At the r²SCAN+rVV10 level, C28H34 (space group P-1) shows an elastic constant C$_{24}$ of 5.9 GPa, an elastic constant C$_{25}$ of 4.4 GPa, an elastic constant C$_{26}$ of 3.5 GPa, an elastic constant C$_{34}$ of 5.9 GPa, an elastic constant C$_{35}$ of 2.6 GPa and an elastic constant C$_{36}$ of 4.8 GPa. At the r2SCAN meta-GGA level, SrNiN (space group Pnma) shows an elastic constant C$_{44}$ of 47.6 GPa, an elastic constant C$_{55}$ of 41.1 GPa and an elastic constant C$_{66}$ of 37.7 GPa. At the r²SCAN+U level, CaFeF$_5$ (space group C2/c) shows an elastic constant C$_{46}$ of -11.2 GPa. According to r2SCAN meta-GGA, LiRuO$_2$ (space group Pnnm) has an elastic constant C$_{11}$ of 335 GPa, an elastic constant C$_{12}$ of 170 GPa, an elastic constant C$_{13}$ of 117 GPa, an elastic constant C$_{22}$ of 437 GPa, an elastic constant C$_{23}$ of 105 GPa and an elastic constant C$_{33}$ of 371 GPa. According to r²SCAN+U, V$_3$OF$_5$ (space group C2/m) has an elastic constant C$_{46}$ of 16.9 GPa. At the r²SCAN+rVV10 level, Bi$_3$Se$_4$ (space group C2/m) shows an elastic constant C$_{46}$ of 0.7 GPa. According to r2SCAN meta-GGA, NbMo$_4$ (space group C2/m) has an elastic constant C$_{11}$ of 386 GPa, an elastic constant C$_{12}$ of 181 GPa, an elastic constant C$_{13}$ of 195 GPa, an elastic constant C$_{22}$ of 393 GPa, an elastic constant C$_{23}$ of 186 GPa and an elastic constant C$_{33}$ of 370 GPa. At the r2SCAN meta-GGA level, PdCu$_3$Al$_2$ (space group Fddd) shows an elastic constant C$_{44}$ of 84.4 GPa, an elastic constant C$_{55}$ of 2.9 GPa and an elastic constant C$_{66}$ of 86.0 GPa.